Formula	Space group	Theory	Bulk modulus [GPa]
Fe4Pt	R-3m	DFT (r2SCAN)	189
YO₂ (yttrium oxide)	I4/mmm, No. 139	DFT (r2SCAN)	163
LaCuO3	C2/m	r2SCAN+U	121
GdCo intermetallic	R-3m, No. 166	DFT (r2SCAN)	54